First-principles data

Formula	Space group	Case	Functional	Remark	Incompressibility [GPa]
Pd2Sn3	P-3m1	-	MACE-MPA-0 (machine-learned potential)	-	74
Hg4P3Rb	R-3m	-	MACE-MPA-0 (machine-learned potential)	-	33
CHfNbS	P-3m1	-	MACE-MPA-0 (machine-learned potential)	-	186
Al8Ti	I4/mmm	-	PET-OMat-S (machine-learned potential)	-	89
ordered Sn0.1875Ge0.75Si0.0625	R3m	-	SevenNet-l3i5 (machine-learned potential)	-	55
Pd3Pt5	R-3m	-	SevenNet-0 (machine-learned potential)	-	209
SrGeCl6	Fm-3m	-	SevenNet-0 (machine-learned potential)	-	20
Cs2SiCl5Br	I4mm	-	DFT-r2SCAN	-	12
KInAs	C2/m	-	DFT-PBEsol	-	26
GaHfZr2N4	P2/m	-	SevenNet-l3i5 (machine-learned potential)	-	241
ordered BaZr0.5Ti0.5N2	P4mm	-	DFT-r2SCAN	-	108
Zr4PbSiN2	P2/m	-	DFT-PBEsol	-	149
YCrPt6	P4/mmm	-	PET-OMat-S (machine-learned potential)	-	176
Ag2FeCuAs2O8	P-4	-	DFT-r2SCAN	-	61
Sr2ZrNbO6	C2/m	-	SevenNet-0 (machine-learned potential)	-	150
AgC2Cs	P4_2/mmc	-	PET-OMAD-S (machine-learned potential)	-	26
Cr3Ta5	P4/mmm	-	PET-OMat-S (machine-learned potential)	-	207
Ge2IrLaMg	F222	ordered, space group F222	MACE-MPA-0 (machine-learned potential)	-	90
Ti8P2Sb5As	Fmm2	-	SevenNet-0 (machine-learned potential)	doubtful: it relaxed to a cell whose proportions differ from the given one's by over 8%	95
InNiPd4Sn2	Amm2	-	MACE-MPA-0 (machine-learned potential)	-	116
ordered Hf3Sn0.5Si0.5	Pm-3	-	DFT-PBEsol	-	122
ordered Ga0.2Al0.8As	I-4m2	-	GFN1-xTB (tight binding)	-	65
IrK4S4	C2/m	-	MACE-MPA-0 (machine-learned potential)	not the ground state	19
LaSe2Tl	R-3m	-	DFT-r2SCAN	-	39
Cs4RbAuO2S	P4/mmm	-	DFT-PBEsol	-	23
AgAl5Ni	R3m	-	PET-OMat-S (machine-learned potential)	-	90
CoNi12Li3	P4/mmm	-	PET-OMat-S (machine-learned potential)	-	148
barium lutetium tantalate	P4/mmm	-	MACE-MPA-0 (machine-learned potential)	-	138
CoTe2Zn	P-4m2	-	r2SCAN+rVV10	-	22
Ba3FGaO4	I4/mcm	-	SevenNet-l3i5 (machine-learned potential)	-	74
Cd4PdPt	P4/mmm	-	PET-OMat-S (machine-learned potential)	-	72
MnNiS2	R-3m	-	PET-OMat-S (machine-learned potential)	-	96